[PBE] FeMgGe (space group P4/nmm, no. 129): cell volume per atom = 16.0 A^3/atom
[HSE06] CdPb2F6 (space group P-62m, no. 189): computed minimum direct band gap = 4.27 eV, mass density = 8.28 g cm⁻³
[G0W0 with spin-orbit coupling] Ba2TlO3Br (space group P4/nmm, no. 129): computed VBM–CBM gap = 1.13 eV
[r2SCAN+rVV10] ordered K0.5Na0.5VN2 (space group P4/nmm, no. 129): compression modulus = 93 GPa
[r2SCAN] Sn2K3I7 (space group I4/mmm, no. 139): heat of formation = -1.05 eV atom⁻¹
[r2SCAN+rVV10] Hg3PbTe4 (space group I-42m, no. 121): heat of formation = -0.13 eV atom⁻¹
[DD-RSH-CAM with spin-orbit coupling] pyrite-type MgSe2 (space group Pa-3, no. 205): computed energy by which the lowest direct gap exceeds the band gap with the DD-RSH-CAM functional = 0.22 eV
[r2SCAN+U] Ti4Fe3BaO12 (space group Im-3, no. 204): magnetic moment per atom = 0.00 Bohr magnetons per atom
[the filling of voids (the only filling that fitted)] NbO (space group Pm-3m, no. 221), element: Li: moles of Li atoms taken up per mole of host formula units = 0.33
[r2SCAN] IrBiCa2O6 (space group R-3, no. 148): mass density = 7.09 g cm⁻³, decomposition energy (negative if stable) = 100 meV atom⁻¹, energy of cohesion = 4.95 eV atom⁻¹
[r2SCAN+D4] H2N2O6Cl2 (space group P-1, no. 2): mass density = 1.93 g cm⁻³
[PBE] MnTiP (space group P-62m, no. 189): compression modulus = 198 GPa
[r2SCAN] VTa2C2 (space group Cmcm, no. 63): heat of formation = -0.51 eV atom⁻¹
[r2SCAN] Mn2SrSi2 (space group I4/mmm, no. 139): magnetic moment per atom = 0.00 Bohr magnetons per atom
[r2SCAN] SrHgHf2O6 (space group R32): magnetic moment per atom = 0.00 Bohr magnetons per atom
[G0W0@r2SCAN] K2AuP (space group Cmcm): min. Eg^dir (G0W0, r2SCAN start) = 1.86 eV, difference between the direct and fundamental band gaps (G0W0 from r2SCAN) = 0.02 eV
[r2SCAN+rVV10] YbSBr (space group Pmmn, no. 59): mass density = 5.65 g cm⁻³, decomposition energy (negative if stable) = 68 meV atom⁻¹, energy of cohesion = 4.24 eV atom⁻¹, DOS(EF) = 0.56 per eV per atom; vs observed: density = 5.6 g/cm³ (FeOCl type, X-ray density)
[PBE] Ca2Ir6B (space group Fm-3m): heat of formation = -0.21 eV atom⁻¹
[r2SCAN] ordered TaVGa0.5Al0.5 (space group Cmcm, no. 63): heat of formation = -0.28 eV atom⁻¹
[r2SCAN] LiYTe2 (space group P3m1): cell volume per atom = 31.7 A^3/atom
[r2SCAN+U+rVV10] CoLi3O4 (space group P2/c, no. 13): heat of formation = -1.58 eV atom⁻¹
[r2SCAN+D4] Si2H4O(OH)Cl (space group P1): magnetic moment per atom = 0.00 Bohr magnetons per atom
[r2SCAN] GeTcO4 (space group Cmcm, no. 63): magnetic moment per atom = 0.00 Bohr magnetons per atom
[HSE06] CsYZnTe3 (space group R3m): computed VBM–CBM gap = 1.86 eV